barium yttrium cobalt phosphide BaYCo4P4 (P4/mmm)
functional: r2SCAN
electronic DOS at the Fermi energy: 0.45 per eV per atom

intermetallic VPd6Hg (P4/mmm)
functional: r2SCAN
3d orbital population per V atom (occupied states): 3.7
E_F-referenced center of mass of the occupied V 3d partial DOS: -2.19 eV
4d orbital population per Pd atom (occupied states): 9.3
E_F-referenced center of mass of the occupied Pd 4d partial DOS: -2.70 eV
5d orbital population per Hg atom (occupied states): 9.9
E_F-referenced center of mass of the occupied Hg 5d partial DOS: -7.41 eV